{"formula": "In2 S3 Sb2 Se3", "sg": "R3m, No. 160", "case": "(0001) in-plane biaxial strain of -1%", "xc": "rVV10", "atomic volume [Å^3/atom]": 25.6}
{"formula": "t-LaNbO4", "xc": "r2SCAN", "softest optical mode frequency at q = 0 (negative if unstable) [cm-1]": 87.70, "relative permittivity εr (electronic contribution, averaged over directions)": 4.328, "long-wavelength refractive index n∞ averaged over polarisation directions": 2.080, "optical birefringence (extraordinary minus ordinary)": -0.049, "experiment": "LaNbO4 (fergusonite, C2/c): refractive index = 2.094 (single crystal, middle principal value)"}
{"formula": "Ca2 Ga1 In1 N2", "sg": "P4mm, No. 99", "case": "under 6 GPa", "xc": "HSE06", "average DOS within approximately ±0.2 eV of the Fermi level [states/eV per atom]": 0.105}
{"formula": "Mg1 Se4 W1", "sg": "P2/c, No. 13", "xc": "PBEsol", "incompressibility [GPa]": 57}
{"formula": "CaCd2Sb2", "sg": "P-3m1", "case": "at 2 GPa", "xc": "PBEsol", "remark": "without LO-TO splitting", "ω_max(Γ) [cm-1]": 176}
{"formula": "Ca1 La3 Pd2 Zn4", "sg": "C2, No. 5", "xc": "SG4", "E_f [eV atom⁻¹]": -0.46}
{"formula": "Cs1 Lu1 O2", "sg": "P6_3/mmc, No. 194", "xc": "r2SCAN", "remark": "without LO-TO splitting", "ω_max(Γ) [cm-1]": 484}
{"formula": "Ba1 Ir2 Ni1", "sg": "R-3m, No. 166", "xc": "MACE-MPA-0 (machine-learned potential)", "Hill-averaged shear modulus GH [GPa]": 32.57, "VRH-averaged elastic modulus E [GPa]": 87.22, "elastic stiffness c11 [GPa]": 224.5, "elastic stiffness c12 [GPa]": 91.87, "elastic stiffness c13 [GPa]": 23.62, "elastic stiffness c33 [GPa]": 135.3}
{"formula": "C4 V1 W3", "sg": "Amm2, No. 38", "xc": "HSE06", "E_f [eV atom⁻¹]": -0.18}
{"formula": "S2 Se1 Te1 Ti2", "sg": "P3m1, No. 156", "xc": "HSE06", "remark": "doubtful: it includes the strain energy of another functional's geometry", "E_f [eV atom⁻¹]": -1.24}
{"formula": "B1 P1", "sg": "R-3m, No. 166", "xc": "PBEsol", "energy difference ΔE with respect to the zincblende phase [meV atom⁻¹]": 99.29}
{"formula": "Ge1 S1 Sn2 Te2", "sg": "P3m1, No. 156", "case": "under 2 GPa", "xc": "PBEsol", "calculated smallest valence-to-conduction band gap at the same k-point [eV]": 0.288}
{"formula": "Mg1 Sn1 Zn1", "sg": "P6_3/mmc, No. 194", "xc": "PBEsol", "calculated energy gap [eV]": 0.00}
{"formula": "Au2 Mg6 Pd1", "sg": "P-3m1, No. 164", "xc": "HSE06", "calculated energy gap [eV]": 0.00}
{"formula": "Cd1 Te4 Zn3", "sg": "P-4m2, No. 115", "case": "(001) in-plane biaxial strain of -0.8%", "xc": "SevenNet-0 (machine-learned potential)", "atomic volume [Å^3/atom]": 31.0}
{"formula": "In2 O1 Sc4", "sg": "I4/mmm, No. 139", "xc": "HSE06", "average DOS within approximately ±0.2 eV of the Fermi level [states/eV per atom]": 0.204}
{"formula": "stannite-type Cu2CdSnTe4", "xc": "PBEsol", "E_f [eV atom⁻¹]": -0.17}
{"formula": "Ag2 Ca3 Ga1", "sg": "P4/mmm, No. 123", "xc": "r2SCAN", "softest optical mode frequency at q = 0 (negative if unstable) [cm-1]": 64.54}
{"formula": "Al4 Co3 Pt1", "sg": "P4/mmm, No. 123", "xc": "PBEsol", "average DOS within approximately ±0.2 eV of the Fermi level [states/eV per atom]": 0.332, "Hill-averaged shear modulus GH [GPa]": 108.5, "VRH-averaged elastic modulus E [GPa]": 274.9, "elastic stiffness c11 [GPa]": 360.6, "elastic stiffness c12 [GPa]": 87.60, "elastic stiffness c13 [GPa]": 152.3}
{"formula": "Ni2 Pt1 W1", "sg": "I-4m2, No. 119", "xc": "r2SCAN", "E_f [eV atom⁻¹]": -0.17}
{"formula": "MgCd2SSe2", "sg": "Immm", "xc": "PET-MAD-S 1.6 (machine-learned potential)", "E_f [eV atom⁻¹]": -0.95}
{"formula": "As2 Hf1 Rh2 Zr1", "sg": "P-4m2, No. 115", "xc": "r2SCAN", "atomic volume [Å^3/atom]": 18.5}
{"formula": "Ge2 Si1 Sn1", "sg": "P-4m2, No. 115", "case": "under 2 GPa", "xc": "LDA", "remark": "doubtful: the gap is so narrow that the bands may be crossed or inverted", "calculated smallest valence-to-conduction band gap at the same k-point [eV]": 0.092}
{"formula": "C1 Hf2 Mo2 N2", "sg": "Imm2, No. 44", "case": "fixed Hf2Nb2CN2 cell", "xc": "PBEsol", "average DOS within approximately ±0.2 eV of the Fermi level [states/eV per atom]": 0.490}
{"formula": "Cu2 La1 O4 Sc1", "sg": "P-3m1, No. 164", "xc": "r2SCAN", "E_f [eV atom⁻¹]": -2.40}
{"formula": "Mo2 Si3 Ti1", "sg": "Amm2, No. 38", "case": "uniaxial [010] strain of +0.75%", "xc": "MACE-MPA-0 (machine-learned potential)", "softest optical mode frequency at q = 0 (negative if unstable) [cm-1]": 103.6}
{"formula": "Hg4 S3 Se3 Zn2", "sg": "P3m1, No. 156", "case": "(0001) in-plane biaxial strain of -2.25%", "xc": "revPBE0", "calculated smallest valence-to-conduction band gap at the same k-point [eV]": 1.012}
{"formula": "Co2 Ga1 Y3", "sg": "P4/mmm, No. 123", "case": "fixed Sc3Co2Ga cell", "xc": "PBEsol", "average nearest-neighbor distance [Å]": 2.715, "average Y-site bond length (first coordination sphere) [Å]": 2.891}
{"formula": "Au2 Tl1 Y1", "sg": "Fm-3m, No. 225", "xc": "LDA", "E_f [eV atom⁻¹]": -0.66}
{"formula": "Ca1 Ge1 Li2 S2 Se2", "sg": "Fmm2, No. 42", "xc": "PET-OMAD-S (machine-learned potential)", "remark": "without LO-TO splitting", "ω_max(Γ) [cm-1]": 387}
{"formula": "Cu5 Ge1", "sg": "R32, No. 155", "case": "(0001) biaxial strain, ε∥ = +2.4%, ε⊥ = 0", "xc": "PBEsol", "remark": "without LO-TO splitting", "ω_max(Γ) [cm-1]": 231}
{"formula": "Nb2 O5", "sg": "C2/m, No. 12", "case": "uniaxial [001] strain of +2%", "xc": "r2SCAN", "remark": "without LO-TO splitting", "ω_max(Γ) [cm-1]": 967, "experiment": "unstrained Nb2 O5 (N, C2/m): highest zone-centre phonon = 995 cm⁻¹ (298 K)"}